Simulation summary

| Crystal | Space group | Case | Theory | Formation energy [eV] |
|---|---|---|---|---|
| Pt3Ag | C2/m | neutral Ag-on-Pt antisite (next to 3 Ag and 9 Pt), 36-atom cell, Ag-rich | r²SCAN | 0.21 |
| Ba3ScNb2O9 | P-3m1, no. 164 | V_Ba× (site 2 of 2), 45 atoms per supercell, pure elements as reference | GGA-PBEsol | 3.19 |